Computed values

Pt5GaP in P4/mmm, no. 123 by DFT (r2SCAN) -> total magnetic moment per atom 0.00 μB per atom
Sc3Ge4 in Cmcm, no. 63 by DFT (r2SCAN) -> total magnetic moment per atom 0.00 μB per atom
ZrRu2 in P63/mmc, no. 194 by DFT (r2SCAN) -> total magnetic moment per atom 0.00 μB per atom
strontium dialuminate (SrAl4O7) in C2/c, no. 15 by hybrid DFT (HSE06) -> total magnetic moment per atom 0.00 μB per atom
Ba4MgSi2N6 in Fddd, no. 70 by DFT (r2SCAN) -> total magnetic moment per atom 0.00 μB per atom
Ba3PtGa2 in Pnma by DFT (r2SCAN) -> total magnetic moment per atom 0.00 μB per atom
La16Mo7TeO48 in Cm, no. 8 by hybrid DFT (HSE06) -> total magnetic moment per atom 0.00 μB per atom
Cr3Ni7 in C2/m by DFT (r2SCAN) -> total magnetic moment per atom 0.00 μB per atom